Simulation summary

Crystal & Space group & Case & Method & Remark & Harmonic wavenumber [cm-1] \\
\hline
α-cristobalite SiO₂(101) slab bearing 4.9 single silanols (≡Si-OH) per square nanometer of surface & - & band of the antisymmetric Hf-Cl stretch of Cl bonded to Hf (one mode per cell) at the reacting site before the step O-HfCl3* + H2S → O-HfCl2(SH)* + HCl (earlier: HfCl4 binds at O-H and loses Cl as HCl), cell area 1.6 nm² & PBEsol & such values missed their lab check in r2SCAN+rVV10; less sure, as it couples to atoms that were held & 348 \\
H-terminated Si(001)-(2×1) & - & band of the Si-H stretch of SiH bonded to three Si (one mode per cell) at the reacting site before the step BH3(g) + H* → BH2* + H2(g) (at a surface Ge atom next to Si), cell area 2.4 nm² & PBEsol & - & 2095 \\
InGaZnO₄ & P2/m & (Si_Ga–V_Ga) defect complex, Ga and Zn ordered in rows, charge -2, C1 symmetry, local vibrational mode: the highest of 4, mainly a stretch of O-Si & RPBE at r2SCAN's lattice & its lab check passed, but had no case like this & 953 \\
4H-SiC & - & (Cl_C–Hᵢ) defect complex, 4H polytype, charge +1, C1 symmetry, local vibrational mode: the 2nd highest of 3, a bend or wag of H across its bond to Si & RPBE at r2SCAN's lattice & - & 1372 \\